Computed values

HSE06 ΔSCF on r²SCAN+rVV10 geometries predicts that a surface O atom (bonded to 3 Hf, and to S of the adsorbate; 2.5 Å below the adsorbate-free surface's top heavy atom) beside intact adsorbed SO2 on amorphous HfO2 with 6.7 OH per nm² (coverage 0.84 per nm²) (remark: its lab check passed, but had no case like this; one small patch, and a learned potential made the glass) has a binding energy Eb of the oxygen 1s level with respect to the vacuum level of the surface without adsorbates (calibrated to one measured line) of 535.83 eV and an O 1s binding energy shift relative to the substrate peak of 1.48 eV.
PBEsol ΔSCF on r²SCAN+rVV10 geometries predicts that a surface O atom (bonded to H and Ti, and to Ti of the adsorbate; donating an H bond to O; 0.3 Å below the adsorbate-free surface's top heavy atom) beside the adsorbed product of the step O-TiF3* + H2O → O-TiF2(OH)* + HF (earlier: TiF4 binds at O-H and loses F as HF) on hydroxylated anatase TiO2(001), with 4.7 terminal OH per nm² (coverage 0.78 per nm²) (remark: its lab check passed, but had no case like this; the real surface's full reconstruction is left out; the product may have lower forms) has a binding energy Eb of the oxygen 1s level with respect to the vacuum level of the surface without adsorbates (calibrated to one measured line) of 536.58 eV and an O 1s binding energy shift relative to the substrate peak of 0.90 eV.
HSE06 ΔSCF on r²SCAN+rVV10 geometries predicts that a surface O atom (bonded to 3 Al, and to Al of the adsorbate; 0.1 Å below the adsorbate-free surface's top heavy atom; one of 3 alike) beside intact adsorbed Al(NMe2)3 on clean α-Al2O3(0001) (surface coverage 0.73 nm⁻²) (remark: its lab check passed, but had no case like this; partly dissociated, with a bond stretched by over 18%) has a binding energy Eb of the oxygen 1s level with respect to the vacuum level of the surface without adsorbates (calibrated to one measured line) of 535.99 eV and an O 1s binding energy shift relative to the substrate peak of 0.75 eV.
r²SCAN ΔSCF on r²SCAN+rVV10 geometries predicts that an O atom (in CO; bonded to C) of the adsorbed product of the step CoCp(CO)2 → Co(C5H5)(CO)* + CO* on clean Cu(100) surface (surface coverage 0.99 nm⁻²) (remark: its lab check passed, but had no case like this; the product may have lower forms) has a binding energy of the O 1s photoemission line (zero at the Fermi level, calibrated using one measured line) of 531.14 eV.
HSE06 ΔSCF on r²SCAN+rVV10 geometries predicts that a surface O atom (bonded to H and Si, and to Ga of the adsorbate; donating an H bond to O; 0.1 Å below the adsorbate-free surface's top heavy atom) beside the adsorbed product of the step O-GaCl2* + Sb(SiMe3)3 → O-GaCl(Sb(SiMe3)2)* + SiMe3Cl (earlier: GaCl3 monomer binds at O-H and loses Cl as HCl) on α-cristobalite SiO2(101) with 4.9 single silanols per nm² (coverage 0.61 per nm²) (remark: its lab check passed, but had no case like this; the product may have lower forms; less sure, as electrons probably drifted into a level that the hole pulls down) has a binding energy Eb of the oxygen 1s level with respect to the vacuum level of the surface without adsorbates (calibrated to one measured line) of 539.19 eV and an O 1s binding energy shift relative to the substrate peak of 1.24 eV.
r²SCAN ΔSCF on r²SCAN+rVV10 geometries gives a surface O atom (bonded to 4 Zn; 0.1 Å below the adsorbate-free surface's top heavy atom) beside reacted NF3 (split into FN (on O) and 2 × F (on Zn)) on unfunctionalized (10-10) face of ZnO in the wurtzite structure (surface coverage 0.75 nm⁻²) (remark: its lab check passed, but had no case like this; other products may be lower) a binding energy Eb of the oxygen 1s level with respect to the vacuum level of the surface without adsorbates (calibrated to one measured line) of 535.05 eV, an O 1s binding energy shift relative to the substrate peak of -0.41 eV, an initial-state contribution to the O 1s core-level shift relative to the substrate peak of -0.56 eV and a final-state term of ΔEB(O 1s) relative to the substrate peak of 0.15 eV.
HSE06 ΔSCF on r²SCAN+rVV10 geometries gives a surface O atom (bonded to H and In, and to In of the adsorbate; 0.7 Å above the adsorbate-free surface's top heavy atom) beside the adsorbed product of the step O-H* + InMe3 → O-InMe2* + CH4 on OH-terminated bixbyite In2O3(111) with a bridging OH density of 3.4 nm⁻² (surface coverage 0.56 nm⁻²) (remark: its lab check passed, but had no case like this; the product may have lower forms) a binding energy Eb of the oxygen 1s level with respect to the vacuum level of the surface without adsorbates (calibrated to one measured line) of 535.65 eV and an O 1s binding energy shift relative to the substrate peak of 1.82 eV.
LAK ΔSCF on r²SCAN geometries predicts that an O atom (bonded to 1 Al at 1.81 Å and 2 Hf at 1.96 to 2.12 Å; bonded to the added Al; 2.0 Å into the monoclinic HfO2(001) from the electrode's outer plane) at Al on Ta's site (0.3 Å outside the electrode's outer plane) in a stack of monoclinic HfO2(001) between TaN(001) electrodes (remark: atoms' shifts narrowly missed their lab check; one small model of the interface; the stack has a lower, rebuilt form; includes a wider rearrangement of the stack; the oxide's binding energies are probably too high) has an O 1s CEBE (zero at EF, scale calibrated to one measured line) of 532.19 eV.
HSE06 ΔSCF on r²SCAN+rVV10 geometries gives an O atom (in HO2; bonded to H and O, and to Ga of the surface; donating an H bond to N) of reacted H2O2 (split into HO2 (on Ga) and H (on N)) on pristine GaN (10-10) facet (surface coverage 1.01 nm⁻²) (remark: its lab check passed, but had no case like this; other products may be lower; less sure, as electrons probably drifted into a level that the hole pulls down) a binding energy Eb of the oxygen 1s level with respect to the vacuum level of the surface without adsorbates (calibrated to one measured line) of 538.71 eV.
r²SCAN ΔSCF on r²SCAN+rVV10 geometries predicts that an O atom (in C12H10Co2O6; bonded to C; 4.1 Å above the adsorbate-free surface's top heavy atom) of reacted dicobalt hexacarbonyl tert-butylacetylene (rearranged) on pristine AlN (10-10) facet (surface coverage 0.59 nm⁻²) (remark: its lab check passed, but had no case like this; other products may be lower; less sure, as electrons probably drifted into a level that the hole pulls down) has a binding energy Eb of the oxygen 1s level with respect to the vacuum level of the surface without adsorbates (calibrated to one measured line) of 538.90 eV.
r²SCAN ΔSCF on r²SCAN+rVV10 geometries gives a surface O atom (bonded to H and 5 Mg; donating 2 H bonds to O; level with the adsorbate-free surface's top heavy atom) beside reacted hexafluoroacetylacetone (enol) (split into C5HF6O2 (on Mg) and H (on O)) on pristine MgO (100) facet (surface coverage 0.71 nm⁻²) (remark: its lab check passed, but had no case like this; other products may be lower) a binding energy Eb of the oxygen 1s level with respect to the vacuum level of the surface without adsorbates (calibrated to one measured line) of 536.40 eV, an O 1s binding energy shift relative to the substrate peak of 2.53 eV, an initial-state contribution to the O 1s core-level shift relative to the substrate peak of 2.00 eV and a final-state term of ΔEB(O 1s) relative to the substrate peak of 0.53 eV.
PBEsol ΔSCF on r²SCAN+rVV10 geometries predicts that an O atom (in CH3O; bonded to C, and to Si of the surface) of reacted MeOH (split into CH3O (on Si) and H (on C)) on clean 4H-SiC(11-20) surface (surface coverage 0.93 nm⁻²) (remark: other products may be lower) has a binding energy Eb of the oxygen 1s level with respect to the vacuum level of the surface without adsorbates (calibrated to one measured line) of 536.77 eV.
PBEsol ΔSCF on r²SCAN+rVV10 geometries predicts that an O atom (bonded to C and Hf, and to Ru of the surface) of intact adsorbed Hf(MeCp)2Me(OMe) on Ru(0001), with a quarter layer of O in hcp hollows (2×2) (coverage 0.57 per nm²) (remark: its lab check passed, but had no case like this; at best metastable, as a reacted form is lower) has a binding energy of the O 1s photoemission line (zero at the Fermi level, calibrated using one measured line) of 530.85 eV.
r²SCAN ΔSCF on r²SCAN+rVV10 geometries gives a surface O atom (bonded to Ta, and to Ta of the adsorbate; 2.1 Å below the adsorbate-free surface's top heavy atom) beside the adsorbed product of the step O-H* + O-Ta(NtBu)(NEt2)2* → (O)2Ta(NtBu)(NEt2)* + HNEt2 (earlier: Ta(NtBu)(NEt2)3 binds at O-H and loses NEt2 as HNEt2) on Ta2O5 (amorphous, 4.7 surface OH per nm²) (surface coverage 0.79 nm⁻²) (remark: its lab check passed, but had no case like this; one small patch, and a learned potential made the glass; the surface is metastable, as it has a lower form; the product may have lower forms) a binding energy Eb of the oxygen 1s level with respect to the vacuum level of the surface without adsorbates (calibrated to one measured line) of 534.44 eV, an O 1s binding energy shift relative to the substrate peak of -0.79 eV, an initial-state contribution to the O 1s core-level shift relative to the substrate peak of -0.66 eV and a final-state term of ΔEB(O 1s) relative to the substrate peak of -0.13 eV.
RPBE ΔSCF on r²SCAN+rVV10 geometries predicts that an O atom (in C12H9Co2O6; bonded to C; O-C 1.17 Å; one of 4 alike) of reacted dicobalt hexacarbonyl tert-butylacetylene (split into C12H9Co2O6 (on Pt) and H (on Pt)) on clean Pt(111) surface (surface coverage 0.94 nm⁻²) (remark: its lab check passed, but had no case like this; other products may be lower) has a binding energy of the O 1s photoemission line (zero at the Fermi level, calibrated using one measured line) of 531.01 eV.
r²SCAN ΔSCF on r²SCAN+rVV10 geometries gives a surface O atom (bonded to 2 Ga; accepting an H bond from N; 1.8 Å below the adsorbate-free surface's top heavy atom; one of 2 alike) beside reacted Hf(NMe2)4 (turned into C8H26HfN4 (with H2 from the slab, on O)) on hydroxyl-covered β-Ga2O3(010) slab with 5.8 terminal and 5.8 bridging OH per nm² of surface (surface coverage 0.73 nm⁻²) (remark: its lab check passed, but had no case like this; other products may be lower) a binding energy Eb of the oxygen 1s level with respect to the vacuum level of the surface without adsorbates (calibrated to one measured line) of 534.64 eV, an O 1s binding energy shift relative to the substrate peak of -1.10 eV, an initial-state contribution to the O 1s core-level shift relative to the substrate peak of -1.02 eV and a final-state term of ΔEB(O 1s) relative to the substrate peak of -0.08 eV.
HSE06 ΔSCF on r²SCAN+rVV10 geometries gives a surface O atom (bonded to H and Zr; accepting an H bond from N; 0.4 Å above the adsorbate-free surface's top heavy atom) beside intact adsorbed (3-aminopropyl)triethoxysilane on hydroxyl-covered monoclinic ZrO2(-111) with a bridging OH density of 4.5 × 10¹⁴ cm⁻² (surface coverage 0.75 nm⁻²) (remark: its lab check passed, but had no case like this; a bond of the surface opens) a binding energy Eb of the oxygen 1s level with respect to the vacuum level of the surface without adsorbates (calibrated to one measured line) of 535.42 eV and an O 1s binding energy shift relative to the substrate peak of 0.79 eV.
r²SCAN ΔSCF predicts that an O atom (bonded to 4 Hf at 2.12 to 2.21 Å; 2.6 Å from the defect's centre; 4.2 Å into the monoclinic HfO2(010) from the electrode's outer plane) at N on O's site (4.5 Å into the monoclinic HfO2(010) from the electrode's outer plane) in a stack of sandwich of m-phase HfO2(010) between molybdenum (110) slabs (oxygen content raised by 5.6 atoms per nm²) (remark: atoms' shifts narrowly missed their lab check; one small model of the interface; the oxide's binding energies are probably too high) has an O 1s CEBE (zero at EF, scale calibrated to one measured line) of 531.18 eV.
PBEsol ΔSCF on r²SCAN+rVV10 geometries gives a surface O atom (bonded to Ga, and to W of the adsorbate; 0.6 Å below the adsorbate-free surface's top heavy atom) beside the adsorbed product of the step O-W(NtBu)2(NMe2)* + H2O → O-W(NtBu)2(OH)* + HNMe2 (earlier: W(NtBu)2(NMe2)2 binds at O-H and loses NMe2 as HNMe2) on InGaZnO4 (amorphous, 6.9 surface OH per nm²) (surface coverage 0.86 nm⁻²) (remark: its lab check passed, but had no case like this; one small patch, and a learned potential made the glass; the surface is metastable, as it has a lower form; the product may have lower forms) a binding energy Eb of the oxygen 1s level with respect to the vacuum level of the surface without adsorbates (calibrated to one measured line) of 535.51 eV and an O 1s binding energy shift relative to the substrate peak of 0.87 eV.
r²SCAN ΔSCF on r²SCAN+rVV10 geometries predicts that an O atom (bonded to 3 Ir of the surface) of the adsorbed product of the step RuO4 → RuO3* + O* on clean Ir(111) surface (surface coverage 0.98 nm⁻²) (remark: its lab check passed, but had no case like this; the product may have lower forms) has a binding energy of the O 1s photoemission line (zero at the Fermi level, calibrated using one measured line) of 530.08 eV.
HSE06 ΔSCF on r²SCAN+rVV10 geometries predicts that a surface O atom (bonded to Si, and to B of the adsorbate; accepting an H bond from N; level with the adsorbate-free surface's top heavy atom) beside intact adsorbed BF3 on (0001) surface of β-Si3N4 with OH and NH coverages of 6.0 and 6.0 nm⁻² (surface coverage 0.67 nm⁻²) (remark: its lab check passed, but had no case like this; the surface is metastable, as it has a lower form; a bond of the surface opens) has a binding energy Eb of the oxygen 1s level with respect to the vacuum level of the surface without adsorbates (calibrated to one measured line) of 536.85 eV.
PBEsol ΔSCF on r²SCAN+rVV10 geometries gives an O atom (bonded to Ru, and to Ga of the surface; one of 2 alike) of intact adsorbed RuO4 on pristine GaAs (110) facet (surface coverage 0.74 nm⁻²) (remark: its lab check passed, but had no case like this; partly dissociated, with a bond stretched by over 18%; a bond of the surface opens) a binding energy Eb of the oxygen 1s level with respect to the vacuum level of the surface without adsorbates (calibrated to one measured line) of 534.56 eV.
r²SCAN ΔSCF gives an O atom (bonded to 3 Hf at 2.02 to 2.26 Å; 2.4 Å from the defect's centre; 4.5 Å into the monoclinic HfO2(010) from the electrode's outer plane) at an O vacancy (4.4 Å into the monoclinic HfO2(010) from the electrode's outer plane) in a stack of MIM structure with a monoclinic HfO2(010) dielectric and TiN(001) electrodes (remark: atoms' shifts narrowly missed their lab check; one small model of the interface; the stack has a lower, rebuilt form; the oxide's binding energies are probably too high) an O 1s CEBE (zero at EF, scale calibrated to one measured line) of 531.08 eV.
PBEsol ΔSCF on r²SCAN+rVV10 geometries predicts that a surface O atom (bonded to 2 Cu, and to Si of the adsorbate; 0.3 Å above the adsorbate-free surface's top heavy atom) beside reacted SiH4 (split into SiH3 (on Cu and O) and H (on Cu)) on pristine Cu2O (111) facet (surface coverage 0.81 nm⁻²) (remark: its lab check passed, but had no case like this; another termination may be more stable; the surface is metastable, as it has a lower form; includes a rearrangement of the slab; other products may be lower) has a binding energy Eb of the oxygen 1s level with respect to the vacuum level of the surface without adsorbates (calibrated to one measured line) of 536.35 eV and an O 1s binding energy shift relative to the substrate peak of 0.34 eV.
r²SCAN ΔSCF on r²SCAN+rVV10 geometries predicts that an O atom (bonded to O) of intact adsorbed O2 on clean W(110) surface (surface coverage 0.88 nm⁻²) (remark: its lab check passed, but had no case like this; at best metastable, as a reacted form is lower) has a binding energy of the O 1s photoemission line (zero at the Fermi level, calibrated using one measured line) of 530.14 eV.